DFT results

With DFT-LDA, we obtain for the (11-20) surface of MnIr3 in P-6m2 (8.0 Å film) (remark: doubtful) a net magnetic moment of 0.32 μB per atom. With GGA-PBEsol, we obtain for the (11-20) surface of Mn3Fe2Co2 in R3m (3.6 Å film) (remark: doubtful) a net magnetic moment of 1.52 μB per atom. Calculations on the (010) surface of HoH2O2Cl in P21/m (3.6 Å film) with HLE17 yield a net magnetic moment of 0.67 μB per atom. Calculations on a (1 0 0)-oriented surface of Sr2MnO3Cl in P4/nmm, No. 129 (7.7 Å thick film) with HISS yield a net magnetic moment of 0.57 μB per atom. Calculations on the (100) surface of CsK2OsO4 in I-4m2 (16.0 Å film) with r2SCAN+rVV10 yield a net magnetic moment of 0.12 μB per atom. Calculations on UNi2As2 in P4/nmm, No. 129 with PBEsol+SOC yield a net magnetic moment of 0.35 μB per atom. Calculations on a (1 0 1)-oriented surface of Fe4CoGa in P4/mmm, No. 123 (10.8 Å thick film) with N12 yield a net magnetic moment of 1.86 μB per atom. Calculations on a (1 0 0)-oriented surface of RuCo2Ni2 in C2/m, No. 12 (7.2 Å thick film) with r²SCAN yield a net magnetic moment of 1.22 μB per atom. With SCAN, we obtain for Na2MnBr2Cl2 in Pmm2 a net magnetic moment of 0.71 μB per atom. Calculations on the (11-20) surface of Co2Pd2Ni3 in R3m (6.4 Å film) with r²SCAN yield a net magnetic moment of 1.01 μB per atom. Calculations on a (0001)-oriented surface of 1T-Li2NiO2 (4.9 Å thick film) with PBEsol+U yield a net magnetic moment of 0.40 μB per atom. With BEEF-vdW, we obtain for a (1 0 0)-oriented surface of CrIr in Cmmm, No. 65 (11.4 Å thick film) (remark: doubtful) a net magnetic moment of 0.15 μB per atom.